compound & space group & method & remark & mixing energy relative to GaSb and AlSb in the F$\bar{4}$3m structure [meV atom⁻¹] \\
\hline
AlGaSb$_2$ & P$\bar{4}$m2 & RPA@r²SCAN & - & 2.998 \\
Al3GaSb4 & P-43m & HSE06 & doubtful: it includes the strain energy of another functional's geometry & 1.544 \\